Calculated properties

We ran SCAN on Sr<sub>2</sub>CuBiO<sub>6</sub> (Fm-3m) and found that its electronic density of states near the Fermi level (within about 0.2 eV) is 0.239 states/eV per atom.

We ran rigid-ion Morse (force field) on MgZnSc<sub>4</sub>O<sub>8</sub> (F-43m) (-1.2% uniaxial strain along [001]) and found that its cell volume per atom is 12 Å3/atom.

We ran LDA on Na2PtCl6 (Fm-3m) and found that its calculated direct band gap is 1.361 eV.

We ran PET-OMat-S (machine-learned potential) on PbSi<sub>5</sub>C<sub>5</sub>Sn (Cm) and found that its lowest ω<sub>opt</sub>(Γ) (< 0 if imaginary) is -42.60 cm-1.